Calculated properties

Formula	Symmetry	Method	Remark	Result
C14H12ClCuN2O4	C2/c	r2SCAN+rVV10	-	H–C nearest-neighbor distance 1.08 angstrom; C–O nearest-neighbor distance 1.21 angstrom; N–C nearest-neighbor distance 1.35 angstrom; nearest-neighbour C–C distance 1.38 angstrom; N–Cu nearest-neighbor distance 1.92 angstrom; Cu–Cl nearest-neighbor distance 2.31 angstrom
PdAu6	R-3m	r2SCAN meta-GGA	elastically unstable	D_calc 17.7 g/cm³
LiBaCuAs2	I-4m2	r2SCAN meta-GGA	-	EFG asymmetry (Cu) 0.00; Cu quadrupolar coupling magnitude 2.53 MHz; position of the highest-frequency peak in the copper NQR spectrum 1.26 MHz; Vzz at the As nucleus 28.2 ×10²¹ V/m²; EFG asymmetry (As) 0.66; As quadrupolar coupling magnitude 212 MHz
RbCr(SO4)2	P-3	r2SCAN+U	-	electron DOS effective mass 28 m0; NC (300 K) 3.7e+21 cm^-3; splitting between the lowest CB and the next like-spin CB 0.00 eV; energy of the opposite-spin conduction band minimum above the CBM 0.79 eV; hole mass 13 m0; valence band DOS mass 14 m0
VOI	Pmmn	r2SCAN+U+rVV10 shifted to the HSE06 gap	-	long-wavelength index of refraction 2.33; high-frequency dielectric constant ε∞ 5.44; n at 589 nm 2.47; long-wavelength birefringence 0.297; optical birefringence at 589 nm 0.226; energy at which direct absorption first reaches 1 per micrometre 1.86 eV
TmRhIn	P-62m	r2SCAN meta-GGA	-	⟨V_Bader⟩(Tm) 15.7 Å3; ⟨V_Bader⟩(Rh) 24.3 Å3; ⟨V_Bader⟩(In) 21.2 Å3
CuZn2Ta2O8	C2/c	r2SCAN meta-GGA	-	electron effective mass me* at 4° from c 2.0 m0; electron effective mass me* along the b direction 3.5 m0; effective mass of electrons at an angle of 4° to the normal of the (100) plane 9.5 m0
Li6Ho(BO3)3	P2_1/c	r2SCAN meta-GGA	-	Pugh's ratio B/G 1.93; longitudinal elastic wave velocity (vl) 6.51 km s⁻¹; shear wave velocity 3.60 km s⁻¹; vm 4.01 km s⁻¹; Debye characteristic temperature 559 K; κph,min 1.7 W/m·K
Zr5Co2	C2/c	r2SCAN meta-GGA	-	Zr 4d electron count per atom (filled states) 3.1; band center ε_4d − EF of occupied Zr states -1.85 eV; Co 3d electron count per atom (filled states) 7.9; band center ε_3d − EF of occupied Co states -2.14 eV
AgBiCo2F8	Cmmm	r2SCAN+U	-	B0 80 GPa
PaSeSBr	P3m1	r2SCAN + spin-orbit coupling	-	SOC-induced valence-band spin splitting 12 meV; spin splitting of the conduction band 93 meV; SOC-induced spin-splitting parameter α (conduction band) 0.28 eV Å
K2VS2F	P-3m1	r2SCAN meta-GGA	-	⟨V_Bader⟩(K) 19.5 Å3; ⟨V_Bader⟩(V) 10.2 Å3; ⟨V_Bader⟩(S) 26.9 Å3; ⟨V_Bader⟩(F) 17.7 Å3